crystal, system, theory, remark, average length of the bonds undergoing the stretching vibration [Å]
(0001)-oriented α-Al₂O₃ with a hydroxylated surface (15.3 bridging OH sites/nm²), "band of the O-H stretch of hydrogen-bonded OH bonded to two Al and Mo (the higher in wavenumber of 2 such; one mode per cell) at the reacting site after the step O-H* + MoOCl4 → O-MoOCl3* + HCl, 1.4 nm² surface cell", rev-vdW-DF2, the product may have lower forms, 0.986